Computed values

According to r²SCAN+rVV10//rev-vdW-DF2, HCOO/Ru(0001) precovered with hfac at a density of 1.3 nm⁻² (1.59 nm² cell, hfac: hexafluoroacetylacetonate) (remark: the same calculation in rev-vdW-DF2 missed its lab check on clean surfaces; the clean surface's cell may differ in width) has a change in adsorbate binding energy from the clean surface (positive = weakened, negative = strengthened) of -0.17 eV.
According to HSE06 hybrid DFT, the Li(i)–N(O) center in monoclinic HfO2 (charge -1, spin 1/2, on the O site with 4 Hf at a mean 2.20 Å, about C1 symmetry, nucleus: N with 1 Li at 2.04 Å and 4 Hf at 2.13 to 2.23 Å, part of the defect, 3.95 Å from the atom with the most spin) (remark: this charge is never the stable one) has a nitrogen-14 hyperfine interaction tensor eigenvalue closest to zero of -0.73 MHz, a ¹⁴N principal hyperfine coupling constant (middle by magnitude) of -0.95 MHz, a ¹⁴N HFC tensor principal value of greatest magnitude of -1.06 MHz and a core polarisation term of the ¹⁴N isotropic HFCC of 0.26 MHz.
According to r²SCAN-D4//ωB97X-D3(BJ), the gas-phase oxygen transfer IrCp + N2O → IrOCp + N2 (remark: the same calculation in ωB97M-V missed its lab check on transition metals' reaction enthalpies; strong spin-orbit coupling is left out) has a ΔH of reaction at 298 K of -463.1 kJ mol⁻¹.
According to HISS, V_Al near the Al2O3/Al0.25Ga0.75N(0001) interface (0.8 Å into the Al0.25Ga0.75N from interface 1, the Ga face, (0001), of Al0.25Ga0.75N against Al2O3, at a site bonded to 3 N + 1 O, Fermi level at the VBM of Al0.25Ga0.75N, against fcc Al) (remark: one site in one model; the defect moves or rebonds away from this site; includes a wider rearrangement of the stack; not converged with the cell's size; a hybrid's energy for a metal is a doubtful reference; not checked against measurements) has a defect formation energy in charge state +4 of 2.35 eV and a defect formation energy in charge state +3 of 3.19 eV.
At the DD-r²SCAN level, the Si(Hf)–Al(Hf) center in ordered Hf0.5Zr0.5O2 (Pc, #7) (ordered alloy, lowest-energy configuration for each charge state) (remark: not checked against measurements) shows a relaxation volume for q = -1, EF at the VBM of 1.1 Å3, a ΔV_rel (q = -1, EF = EC) of -1.1 Å3, a dΔE_f/dε for (001) in-plane biaxial strain (positive in tension), q = -1, εF = 0 at the VBM of -90 meV/% and a slope of defect formation energy vs. tensile strain, uniaxial stress along [100], charge -1, Fermi level at the valence band edge of -81 meV/%.
According to r2SCAN meta-GGA, an In atom (bonded to 5 O; to 6 O without the defect; 2.88 Å from the defect) at an O vacancy holding two H (charge 0; as two H on metals; the missing O was bonded to 2 In and 2 Ga; nearest metals Ga at 1.6 Å, Ga at 1.9 Å, In at 2.9 Å, In at 3.4 Å and In at 3.5 Å) in amorphous indium gallium zinc oxide with an atomic ratio of In:Ga:Zn = 3:2:1 (remark: such values missed their lab check, which had only other elements; a learned potential made the glass; includes a lasting rearrangement of the glass) has a ¹¹⁵In quadrupolar coupling constant C_Q of -189 MHz and a quadrupolar asymmetry of 0.47.
According to r2SCAN meta-GGA, Mo replacing Co at the coincident-site interface formed by Si-terminated CoSi2(111) and N-terminated WC-type TaN(0001) (substituting for Co 0.7 Å from the interface plane, one solute atom per 0.86 nm², matched at 7:12 surface cells, rotated by 10.9°, TaN strained by -2.2% and -2.2%) (remark: not checked against measurements; an idealized interface, with no sites tried inside the TaN; a lower structure may exist; the clean interface may be only metastable) has a segregation energy from its most stable form, off the lattice sites beside an empty Co site, in bulk CoSi2 (negative if bound) of -2.20 eV.
At the PBEsol ΔSCF on HSE06 geometries level, an N atom (bonded to 3 Si at 1.70 to 1.85 Å; 1.9 Å from the defect's centre; 3.6 Å into the amorphous Si3N4 from the interface at the N face (000-1) of GaN) at a Si dangling bond (backed by three N) (charge -1; 5.2 Å into the amorphous Si3N4 from the interface at the N face (000-1) of GaN) in a stack of GaN capped with Si3N4 on its polar surfaces (remark: atoms' shifts narrowly missed their lab check; one small model of the interface) shows a N 1s core-level shift (CLS) referenced to the same atom in the defect-free cell of -1.25 eV, an initial-state contribution to the N 1s core-level shift relative to the same atom without the defect of -1.04 eV and a final-state (screening) contribution to the N 1s binding energy shift relative to the same atom in the defect-free structure of -0.21 eV.